{"formula": "FeNiSi4 (11-20) surface", "sg": "R-3m, No. 166", "case": "3.8 Å film", "xc": "DFT (LDA)", "remark": "doubtful", "calculated bandgap energy [eV]": 0.00}
{"formula": "WMoN2", "sg": "P63/mmc", "xc": "DFT-PBE", "calculated bandgap energy [eV]": 0.00}
{"formula": "SiH", "sg": "P-3m1, No. 164", "case": "two-dimensional (2D) nanosheet, 5 layers", "xc": "DFT-r2SCAN", "calculated bandgap energy [eV]": 2.28}
{"formula": "MnTe", "sg": "P63/mmc, No. 194", "xc": "DFT-HSE06", "calculated bandgap energy [eV]": 0.00, "observed": "MnTe (NiAs type, P63/mmc): band gap = 1.27 eV"}